When Se(P) in Cu1 Na2 P1 (space group Cmcm) (1 in every 8 substituted) is calculated with GGA-PBEsol, the ΔE_sub is -0.3 eV. When Zr substituting for La (site 2 of 2) in cubic La2O3 (space group Ia-3) (1 in 16) is calculated with SCAN (remark: doubtful: it includes the strain energy of another functional's geometry), the ΔE_sub is 1.4 eV.